DFT results

| formula | space group | system | method | result |
|---|---|---|---|---|
| ScZr2CN2 | P3m1 | - | DFT-r2SCAN | N(E) within ~0.4 eV of EF 0.192 states/eV per atom |
| HfZr3S8 | C222 | - | PET-OMAD-S (machine-learned potential) | atomic volume 22.7 Å³ per atom |
| Ba2P | R-3m | (10-11) surface, 11.7 Å film | DFT-PBEsol | N(E) within ~0.2 eV of EF 0.556 states/eV per atom |
| HfZrSiGeO8 | I-4 | - | MACE-MPA-0 (machine-learned potential) | Debye temperature derived from elastic moduli 564.7 K |